DFT results

[PBEsol] KLaTi2O6 (space group P4/mmm): calculated smallest direct gap = 2.002 eV
[HSE06@PBE] GeSi2O6 (space group C222), +2.4% (001) biaxial strain, out-of-plane dimension fixed: calculated smallest direct gap = 6.331 eV
[r²SCAN] Ag3CuNi2Sn2 (space group Pm), under uniaxial strain of +2% in the [001] direction: volume = 16.0 Å^3/atom
[PBE0] Hf3ZrO8 (space group P-42m): calculated energy gap = 6.89 eV
[HSE06] GeSSe, sheet, +3% biaxial strain in its plane: calculated energy gap = 0.99 eV
[PBEsol] FeCoNi (space group P3m1), +2% uniaxial deformation along [0001], cell otherwise fixed: calculated energy gap = 0.00 eV
[PBEsol+D3] MgZnAs2O7 (space group C2), C2 chemical order, 33% hetero-pairs: directionally averaged hole effective mass (harmonic mean) = 3.431 m₀
[PBE+D3(BJ)] TaMo3S7Te (space group Cm), -1.5% biaxial strain parallel to (100): energy relative to the unstrained structure = 6.780 meV per atom, mean biaxial stress (tension positive) = -3.808 GPa
[rSCAN] Zr5TiN6 (space group Pmmm) (remark: doubtful: it includes the strain energy of another functional's geometry): enthalpy of formation = -1.97 eV atom⁻¹
[r²SCAN] LaBiAl2O6 (space group P4/mmm), on the lattice of LaYAl2O6: electron band mass = 0.44 m₀
[rev-vdW-DF2] Ti2S3Se (space group P3m1): volume = 20.0 Å^3/atom
[PET-OMat-S (machine-learned potential)] TiWC (space group P3m1): Voigt–Reuss–Hill shear modulus = 108.8 GPa, polycrystalline Young's modulus (Hill) = 280.7 GPa, elastic tensor component C11 = 424.4 GPa, elastic tensor component C12 = 116.2 GPa, elastic tensor component C13 = 134.9 GPa, elastic tensor component C33 = 389.4 GPa
[PBE] Fe13Co3 (space group P4/mmm), +3% biaxial strain parallel to (001): ε_zz (z normal to the (001) plane) = -2.876 %
[vdW-DF-C09] 2H-WTe2: minimum optical phonon frequency ω_min at the Γ point (imaginary modes negative) = 31.74 cm⁻¹
[PBE] GeBi2Te4 (space group R-3m), at 1.5 GPa: electron band mass = 0.12 m₀
[LDA] Sc4YN5 (space group I4/mmm): DOS within ~0.2 eV of E_F = 0.030 states/eV per atom